compound  system  method  remark  ΔE of reaction with adsorbates at infinite separation [eV]
the reaction Ru(Me-amd)2(CO)2* → Ru(Me-amd)(CO)2* + Me-amd* on Ru(10-15) precovered with 17.7 Si per nm²  1.69 nm² cell, Me-amd: N,N'-dimethylacetamidinate  r2SCAN+rVV10//rev-vdW-DF2  this method puts whole depositions too far uphill; the surface itself rearranges; the layer rearranges into a lower form than its reference; the layer is metastable  -3.42
formation of Ir(acac)* and CH$_{3}$C(O)CHC(CH$_{2}$)O* from the adsorbed acetylacetonato complex Ir(CH$_{3}$C(O)CHC(CH$_{2}$)O)(acac) on Ir(100)  acac: acetylacetonate  rev-vdW-DF2  this method puts whole depositions too far uphill  -0.29